DFT results

## P-6m2 WC(10-10) on I4/mmm Ba3In2O6(001)
r²SCAN+rVV10 results
smallest cross-interface atomic separation: 2.70 Å
interfacial dipole energy: 2.22 eV

## rock-salt ThP(100) grown on cubic AlP(110)
r²SCAN+rVV10 results
smallest cross-interface atomic separation: 2.62 Å
interfacial dipole energy: -1.76 eV

## cubic PtAl(110) grown on orthorhombic Ca2SnO4(101)
r²SCAN+rVV10 results
smallest cross-interface atomic separation: 1.75 Å
interfacial dipole energy: 1.74 eV

## Fm-3m VN(100) on F-43m BN(100)
r²SCAN+rVV10 results
smallest cross-interface atomic separation: 1.51 Å
interfacial dipole energy: -0.94 eV

## monoclinic TaSb2(20-1) grown on tetragonal HfO2(001)
r²SCAN+rVV10 results
smallest cross-interface atomic separation: 2.20 Å
interfacial dipole energy: 0.40 eV

## B27-TiB(101) grown on cubic Mg2Ge(111)
r²SCAN+rVV10 results
smallest cross-interface atomic separation: 2.23 Å
interfacial dipole energy: 1.12 eV

## α2-Ti3Al(0001) grown on trigonal Sm2O2S(0001)
r²SCAN+rVV10 results
smallest cross-interface atomic separation: 1.95 Å
interfacial dipole energy: 1.63 eV

## Fm-3m ScAs(100) on C2/c CaGa4O7(110)
r²SCAN+rVV10 results
smallest cross-interface atomic separation: 1.99 Å
interfacial dipole energy: 0.54 eV

## orthorhombic Bi2SiO5(110) grown on cubic Cu3NbS4(110)
r²SCAN+rVV10 results
smallest cross-interface atomic separation: 1.91 Å

## monoclinic Ta2Se3(10-1) grown on orthorhombic Sr2PdO3(001)
r²SCAN+rVV10 results
smallest cross-interface atomic separation: 3.07 Å
interfacial dipole energy: 1.57 eV

## α-Al(100) grown on tetragonal AgYTe2(001)
r²SCAN+rVV10 results
smallest cross-interface atomic separation: 2.83 Å
interfacial dipole energy: 0.13 eV

## Fm-3m ErSb(100) on F-43m NdPdBi(100)
r²SCAN+rVV10 results
smallest cross-interface atomic separation: 2.76 Å
interfacial dipole energy: 0.32 eV

## cubic YMg(110) grown on C-type Gd2O3(110)
r²SCAN+rVV10 results
smallest cross-interface atomic separation: 2.16 Å
interfacial dipole energy: 2.50 eV

## B2 TiRe(100) grown on tetragonal La2O2Te(101)
r²SCAN+rVV10 results
smallest cross-interface atomic separation: 1.98 Å
interfacial dipole energy: 3.19 eV

## α-Th(111) grown on hexagonal WS2(0001)
r²SCAN+rVV10 results
smallest cross-interface atomic separation: 2.88 Å
interfacial dipole energy: -0.90 eV

## Fd-3m TiW(100) [bcc (100)] on Pnma BiF3(010)
r²SCAN+rVV10 results
smallest cross-interface atomic separation: 1.99 Å
interfacial dipole energy: -0.97 eV